DFT results

According to HSE06, a neutral vacant Se site in tetragonal AgGa2Se4 (silver gallium selenide) in P-42m (28-atom cell, from the pure elements) (remark: doubtful: it includes the strain energy of another functional's geometry) has a defect formation energy of 0.5 eV. According to r²SCAN+D3(BJ)-ATM+SOC, a neutral vacant vanadium site (site 1 of 2) in trigonal HfNb3V2N6 (hafnium niobium vanadium nitride) in P3m1 (48-atom cell, from the pure elements) has a defect formation energy of 3.3 eV. According to rev-vdW-DF2, a neutral vacant Hf site (site 4 of 4) in trigonal ordered HfSe1.75Te0.25 in P3m1 (36-atom cell, from the pure elements) has a defect formation energy of 6.9 eV. According to PET-OMat-S (machine-learned potential), a neutral Si-on-Ni antisite in tetragonal ScRuNiSi2 (scandium ruthenium nickel silicide) in I-4m2 (25-atom cell, from the pure elements) has a defect formation energy of 1.4 eV. At the PET-MAD-S 1.6 (machine-learned potential) level, a neutral vacant Te site (site 4 of 9) in a sheet of Hf4ZrSTe9 (30-atom cell, from the pure elements) shows a defect formation energy of 2.4 eV. At the HSE06 level, a neutral Y vacancy (site 1 of 5) in La3Y12Sc in P4/mmm (32-atom cell, from the pure elements) (remark: doubtful: it includes the strain energy of another functional's geometry) shows a defect formation energy of 1.6 eV. According to HSE06+D3(BJ), a neutral vacant S site (site 6 of 7) in trigonal ordered MoS1.75Te0.25 in P3m1 (36-atom cell, from the pure elements) (remark: doubtful: it includes the strain energy of another functional's geometry) has a defect formation energy of 3.9 eV. At the LDA level, a neutral vacant Cu site (site 3 of 7) in orthorhombic Cu14ZnGe (copper zinc germanide) in Amm2 (48-atom cell, from the pure elements) (remark: doubtful: it includes the strain energy of another functional's geometry) shows a defect formation energy of 1.8 eV. According to HSE06, a neutral Ga-on-Zn antisite (4-fold site) in tetragonal Ba2PdZn3Ga4 intermetallic in P-4m2 (30-atom cell, from the pure elements) (remark: doubtful: it includes the strain energy of another functional's geometry) has a defect formation energy of -0.4 eV. According to HSE06, neutral F in an interstitial position in rhombohedral Ba2La2CoTe2O12 in R-3 (38-atom cell, from the pure elements) (remark: doubtful: it includes the strain energy of another functional's geometry) has a defect formation energy of 1.0 eV. According to r²SCAN, a neutral vacant C site (site 5 of 6) in trigonal WMoSi4C6 in P3m1 (48-atom cell, from the pure elements) has a defect formation energy of 2.0 eV. According to HSE06, a neutral vacant Se site (site 1 of 2) in monoclinic In2Ga2S3Se3 in C2 (30-atom cell, from the pure elements) (remark: doubtful: it includes the strain energy of another functional's geometry) has a defect formation energy of 2.6 eV. According to PET-MAD-S 1.6 (machine-learned potential), a neutral In-on-Cu antisite in YCuIn5 in P4/mmm (28-atom cell, from the pure elements) has a defect formation energy of 1.1 eV. At the PBEsol level, a neutral Sn vacancy in LuPdSn in P31m (27-atom cell, from the pure elements) shows a defect formation energy of 2.5 eV. According to PET-OMat-S (machine-learned potential), a neutral Tl-on-Te antisite (site 2 of 2) in orthorhombic Tl2Cu2GeTe4 in Fmm2 (36-atom cell, from the pure elements) has a defect formation energy of 0.8 eV. At the MACE-MPA-0 (machine-learned potential) level, a neutral vacant C site in orthorhombic LiBC2O4F2 in Cmcm (40-atom cell, from the pure elements) shows a defect formation energy of 2.8 eV.